First-principles data

Fr2Li3Br5 (C2/m) by r2SCAN+rVV10 => distance to the next valence band 0.11 eV
Ra3Sc2S6 (I4/mmm) by r2SCAN+rVV10 => mean Bader charge (Ra) 1.54 e, mean Bader charge (Sc) 1.82 e, mean Bader charge (S) -1.38 e